DFT (PBEsol) predicts that Zn on the Pd site (Zn_Pd) (site 1 of 2) in TiAl3-type TaPd₃ (substituted fraction x = 1/27) has an energy of substitution of 0.39 eV. PET-MAD-S 1.6 (machine-learned potential) predicts that Ba on the K site (Ba_K) (9-fold site) in K₂HZnSbS₄ in No. 2 (substituted fraction x = 1/8) has an energy of substitution of -1.74 eV. DFT (PBEsol) gives La on the Ba site (La_Ba) (14-fold site) in Ba₅P₄ in No. 64 (substituted fraction x = 1/20) an energy of substitution of 0.20 eV. DFT (r2SCAN) gives Bi on the Ca site (Bi_Ca) in CaGe₂O₅ in No. 55 (substituted fraction x = 1/4) an energy of substitution of 7.19 eV. DFT (PBEsol) predicts that Ga on the Sn site (Ga_Sn) (5-fold site) in Sr₂Rh₄Sn₃Sb in No. 21 (substituted fraction x = 1/9) has an energy of substitution of 0.08 eV. DFT (PBEsol) gives Sn on the Al site (Sn_Al) (site 2 of 7) in WAl₄ in No. 8 (substituted fraction x = 1/24) an energy of substitution of 0.53 eV. hybrid DFT (HSE06) predicts that H on the O site (H_O) (site 2 of 3) in CaSeO₃ in No. 14 (substituted fraction x = 1/24) has an energy of substitution of 4.44 eV. DFT (r2SCAN) gives La on the Y site (La_Y) in Mg₃Y₃CuZnAl in No. 174 (substituted fraction x = 1/9) an energy of substitution of 0.32 eV. r2SCAN+D3(BJ)-ATM gives O substituting for F (next to 2 Cd) in Rb2MgCdF6 in P4/mmm (1 in 18) an energy of substitution of 3.88 eV. DFT (LDA) gives Ge substituting for Ga in GaAl2BAs4 in Pmm2 (1 in 4) (remark: doubtful: it includes the strain energy of another functional's geometry) an energy of substitution of 1.25 eV. DFT (PBEsol) gives a substitutional Mo dopant (Mo_Si) in BC8 Si (substituted fraction x = 1/64) an energy of substitution of 1.72 eV. DFT (r2SCAN) predicts that Se on the As site (Se_As) in CoAsS in No. 198 (substituted fraction x = 1/8) has an energy of substitution of 0.63 eV. DFT (PBEsol) gives Mg on the Nb site (Mg_Nb) in AlB2-type NbB₂ (substituted fraction x = 1/8) an energy of substitution of 1.32 eV. SevenNet-l3i5 (machine-learned potential) predicts that Bi substituting for Nb in NbTe4 in C2/c (1 in 6) has an energy of substitution of 1.91 eV. r2SCAN+rVV10 predicts that Hf on the Sc site (Hf_Sc) (site 1 of 2) in YSc₂N₃ in No. 59 (substituted fraction x = 1/8) has an energy of substitution of -0.37 eV. DFT (LDA) predicts that Cd on the In site (Cd_In) in Y₂ZrInC in No. 123 (substituted fraction x = 1/6) (remark: doubtful: it includes the strain energy of another functional's geometry) has an energy of substitution of 0.92 eV. mBEEF gives Co on the Ir site (Co_Ir) in IrSn₂ in No. 225 (substituted fraction x = 1/8) (remark: doubtful: it includes the strain energy of another functional's geometry) an energy of substitution of 0.88 eV. PET-OMat-S (machine-learned potential) predicts that S on the P site (S_P) in TiPt₅P in No. 123 (substituted fraction x = 1/4) has an energy of substitution of 1.96 eV. SCAN+rVV10 predicts that Hf on the Ti site (Hf_Ti) (site 4 of 4) in Ti₈CN₄ in No. 115 (substituted fraction x = 1/16) (remark: doubtful: it includes the strain energy of another functional's geometry) has an energy of substitution of 0.19 eV. hybrid DFT (HSE06) gives Mg on the Zn site (Mg_Zn) in Sr₃ZnN in No. 166 (substituted fraction x = 1/7) an energy of substitution of 0.21 eV. MS0 gives Re on the Mo site (Re_Mo) (site 2 of 2) in WTiMo₂S₈ in No. 25 (substituted fraction x = 1/4) (remark: doubtful: it includes the strain energy of another functional's geometry) an energy of substitution of 0.41 eV. PET-OMat-S (machine-learned potential) predicts that As on the Cr site (As_Cr) in C15 TiCr₂ (substituted fraction x = 1/16) has an energy of substitution of -1.06 eV. optB88-vdW predicts that La on the K site (La_K) in K₂HfTaO₆ in No. 225 (substituted fraction x = 1/8) (remark: doubtful: it includes the strain energy of another functional's geometry) has an energy of substitution of -7.51 eV. DFT (PBEsol) gives Cd substituting for Ga (14-fold site) in YRh4CuGa2 in P4/mmm (1 in 8) an energy of substitution of 1.19 eV. DFT (PBEsol) gives Sb on the Mn site (Sb_Mn) in MnCo₂Ge in No. 225 (substituted fraction x = 1/8) an energy of substitution of 2.08 eV. DFT (PBEsol) predicts that Ge on the Al site (Ge_Al) in MgAu₄Zn₂Al in No. 166 (substituted fraction x = 1/4) has an energy of substitution of 1.28 eV. PET-MAD-S 1.6 (machine-learned potential) gives vanadium on the Ti site (site 1 of 2) in Ti₂AlC in No. 160 (substituted fraction x = 1/14) an energy of substitution of 0.39 eV. DFT (r2SCAN) gives P substituting for Si (site 2 of 8) in SnGe2Si4 in C2 (1 in 16) an energy of substitution of 0.51 eV. optB88-vdW gives Ir on the Nb site (Ir_Nb) in NbVO₅ in No. 62 (substituted fraction x = 1/4) (remark: doubtful: it includes the strain energy of another functional's geometry) an energy of substitution of 8.03 eV. DFT (r2SCAN) predicts that Co substituting for Fe in Hf2Fe2Zn in P4/mbm (1 in 12) (remark: doubtful: it includes the strain energy of another functional's geometry) has an energy of substitution of -0.45 eV. DFT (r2SCAN) gives As on the Si site (As_Si) (site 2 of 2) in ordered Ti₅Ge₁.₅Si₁.₅ in No. 38 (substituted fraction x = 1/6) an energy of substitution of -0.60 eV. hybrid DFT (HSE06) predicts that Sr substituting for La in La4Rh in I41/amd (1 in 24) has an energy of substitution of 0.42 eV.